Computed values

Q: What does HSE06 give for Sc3Cu3SiGe2 [P-62m] (remark: doubtful: it includes the strain energy of another functional's geometry)?
A: The formation enthalpy is -0.7 eV per atom.

Q: What does PBEsol give for a (0 0 1)-oriented surface of cadmium hafnium fluoride CdHfF6 [Fm-3m] (d_slab = 4.2 Å)?
A: The computed electronic band gap is 4.2 eV.

Task: estimate the PBEsol result for Vac(N)× (site 6 of 8) in yttrium scandium indium nitride Y2Sc5InN8 [R3m] (48-atom simulation cell, with respect to the elemental phases) (remark: doubtful).
Answer: formation energy 1.7 eV

Task: estimate the r2SCAN result for a (1 0 0)-oriented surface of In5AsSb4 [I-4] (d_slab = 5.1 Å).
Answer: γ_surf 0.7 J m-2

Task: estimate the LDA result for a (110) thin film of intermetallic Hf2MnRh (about 9 Å thick, with iridium in place of the outermost manganese).
Answer: computed electronic band gap 0.0 eV

Measurements on bulk AgF (Fm-3m) find a smallest direct gap of 4.63 eV (single crystal, direct transition at zone centre).
Task: estimate the r2SCAN result for a (0 0 1)-oriented surface of rock-salt AgF (d_slab = 9.8 Å).
Answer: computed direct band gap 0.895 eV

Task: estimate the HSE06 result for Se substituting for S (next to 2 Nb and 1 W) in a sheet of NbWSnS6 (1 in 30).
Answer: work function φ 5.9 eV

Task: estimate the r2SCAN result for Bi(Sb) in calcium platinum antimonide CaPtSb [Pnma] (site fraction 1/8).
Answer: energy of substitution 0.7 eV

Task: estimate the r2SCAN+SOC result for N substituting for O (site 1 of 3) in SrAl2O4 [Ama2] (12.5% N).
Answer: net spin magnetisation per cell 1 Bohr magnetons, maximum atom-resolved spin moment 0.545 Bohr magnetons and maximum magnitude of the site-projected orbital moment 0.000 Bohr magnetons

Task: estimate the r2SCAN result for K substituting for Cs in Cs2AsBr5 [I4mm] (1 in 8).
Answer: lattice parameter a 8.054 Å, unit-cell edge length c 9.772 Å, mean dopant–neighbour distance over the 10 closest atoms 3.723 Å and change in average atomic volume -1.669 %

Q: What does EAM (force field) give for a (1 0 1)-oriented surface of intermetallic MoFe4 [I4/mmm] (d_slab = 8.4 Å)?
A: The γ_surf is 1.9 J m-2.

Q: What does PBEsol give for the (100) surface of Sr2MnO3Cl [P4/nmm] (5.8 Å film)?
A: The average DOS within approximately ±0.2 eV of the Fermi level is 0.121 states/eV per atom, the spin polarisation in the vicinity of the Fermi level is 100 % and the maximum atom-resolved spin moment is 3.306 Bohr magnetons.

Task: estimate the optB86b-vdW result for the magnesium platinum boride Mg2Pt6B [Fm-3m] (remark: doubtful: it includes the strain energy of another functional's geometry).
Answer: formation enthalpy -0.7 eV per atom

Q: What does HSE06 give for Ni(Co)× (site 1 of 3) in lanthanum cobalt nickel silicide La2Co3NiSi4 [P-4m2] (30-atom simulation cell, with respect to the elemental phases) (remark: doubtful: it includes the strain energy of another functional's geometry)?
A: The formation energy is -0.9 eV.

Q: What does HSE06 give for Sb(Hg) (site 5 of 7) in Hg7Se2Te5 [P1] (site fraction 1/14) (remark: doubtful: it includes the strain energy of another functional's geometry)?
A: The energy of substitution is 1.6 eV.

Task: estimate the HSE06 result for the barium strontium iridium oxide Ba2SrIrO6 [C2/m] (remark: doubtful: two programs disagree under PBEsol).
Answer: mixing enthalpy with respect to C2/m Ba3IrO6 and C2/m Sr3IrO6 -57.81 meV/atom

Task: estimate the r2SCAN+rVV10 result for the tin platinum selenide Sn2PtSe6 [R-3] (remark: doubtful: two programs disagree under rev-vdW-DF2).
Answer: electron effective mass m* 0.73 m_0

Q: What does mTASK give for Se(As) in Al3InN3As [Pm] (site fraction 1/4)?
A: The average DOS within approximately ±0.4 eV of the Fermi level is 0.084 states/eV per atom.

Task: estimate the PBEsol result for Vac(N)× (next to 2 Mo and 4 W) in tungsten molybdenum nitride WMo3N2 [P-4m2] (24 atoms per supercell).
Answer: average DOS within approximately ±0.4 eV of the Fermi level 0.609 states/eV per atom

Q: What does r2SCAN give for a (11-20)-oriented surface of intermetallic FePt3Ni3 [R3m] (d_slab = 4.0 Å)?
A: The magnetization M is 1.1 μ_B/atom.

Task: estimate the PBEsol result for a (1 1 0)-oriented surface of intermetallic Ta3Ru4Al [P4/mmm] (d_slab = 4.3 Å).
Answer: γ_surf 2.5 J m-2

Task: estimate the r2SCAN result for a (1 1 0)-oriented surface of Pb4GeTe5 [I4] (d_slab = 7.1 Å).
Answer: γ_surf 0.3 J m-2

Task: estimate the r2SCAN+rVV10 result for Cr(Ir) in CoSb2-type IrN2 (site fraction 1/16).
Answer: energy of substitution -1.5 eV

Task: estimate the HSE06 result for a (0 1 0)-oriented surface of intermetallic CrPtNi3 [C2/m] (d_slab = 3.6 Å).
Answer: average DOS within approximately ±0.2 eV of the Fermi level 0.689 states/eV per atom

Task: estimate the MS0 result for Cd(Al) (4-fold site) in Al2CaSiO6 [Cc] (site fraction 1/8).
Answer: net spin magnetisation per cell 0.999 Bohr magnetons and maximum atom-resolved spin moment 0.583 Bohr magnetons

Task: estimate the OFR2 result for a (010) thin film of intermetallic PdZn5 (about 12 Å thick, with magnesium in place of the outermost zinc) (remark: doubtful).
Answer: average DOS within approximately ±0.2 eV of the Fermi level 0.304 states/eV per atom

Task: estimate the r2SCAN result for Bi(Zr) (4-fold site) in zirconium titanium oxide Zr3TiO8 [Fmm2] (site fraction 1/6).
Answer: energy of substitution 8.8 eV

Task: estimate the PBEsol result for Vac(W)× (site 3 of 3) in tantalum niobium tungsten carbide Ta2NbW3C6 [Cm] (24 atoms per supercell).
Answer: average DOS within approximately ±0.4 eV of the Fermi level 0.475 states/eV per atom

In experiments on V (bcc, Im-3m), the mean surface energy is 2.5 J/m².
Q: What does PBEsol give for a (0 0 1)-oriented surface of body-centered cubic V (d_slab = 7.4 Å)?
A: The γ_surf is 2.7 J m-2.

Q: What does r2SCAN give for Vac(O)× (2-fold site) in strontium tantalum oxide Sr3Ta2O8 [R-3m] (52 atoms per supercell)?
A: The average outward relaxation of the first-neighbor shell around the defect is 0.044 Å and the maximum displacement of a host atom from its unrelaxed position is 0.481 Å.

Q: What does HSE06 give for a (100) film of Sc2Pt5Zn (about 8 Å thick (on the ordered crystal's own axes), with Pd for the outermost Pt)?
A: The work function φ is 3.9 eV.

Q: What does r2SCAN give for a (1 1 1)-oriented surface of titanium aluminum carbide Ti6Al2C [Fm-3m] (d_slab = 14.1 Å)?
A: The computed electronic band gap is 0.0 eV.